Simulation summary

Calculations on the (1-11) face of CeHf3O8 (No. 1) with r²SCAN (remark: may be polar) yield a surface formation energy of 1.40 J m-2.
With r²SCAN, we obtain for the (101) face of strontium zincate (No. 122) (remark: perhaps lowered by a distortion) a surface formation energy of 0.94 J m-2.
Calculations on the (215) surface of Li4Sc3Zr7Ir8Cu3Sn6Sb4 (Pm) with r²SCAN (remark: may be polar) yield a surface formation energy of 1.60 J m-2.
With r²SCAN, we obtain for the (213) face of TaGa2 (No. 139) (remark: perhaps lowered by a distortion) a surface formation energy of 0.95 J m-2.
Calculations on the (001) face of RbBa2AgHg2Se2S2F2 (No. 12) with r²SCAN yield a surface formation energy of 0.31 J m-2.
With r²SCAN, we obtain for the (0001) surface of Al3W4N8 (P63/mmc) a surface formation energy of 1.78 J m-2.
With r²SCAN, we obtain for the (101) face of Be2GaGeSiN5 (No. 20) a surface formation energy of 2.35 J m-2.
With r²SCAN, we obtain for the (401) surface of Mg15Te4Se11 (P21) a surface formation energy of 0.45 J m-2.
Calculations on the (01-12) face of LuHf2B6 (No. 166) with r²SCAN yield a surface formation energy of 3.08 J m-2.
With r²SCAN, we obtain for the (010) surface of CsTlTi2O5 (Cm) a surface formation energy of 0.46 J m-2.
With r²SCAN, we obtain for the (101) surface of MnSi2 (P4/mmm) a surface formation energy of 1.63 J m-2.
Calculations on the (10-11) surface of Ba2Pd6Si (R-3m) with r²SCAN yield a surface formation energy of 0.82 J m-2.